Simulation summary

an O vacancy with added H near the interface of amorphous HfO2 on amorphous SiO2, 0.8 Å into the amorphous SiO2 from interface 1
functional: r2SCAN
remark: one site in one model; not checked against measurements
binding energy (positive if bound) relative to interstitial H 4.0 Å into the amorphous SiO2 (Fermi level at mid-gap of amorphous HfO2): 0.60 eV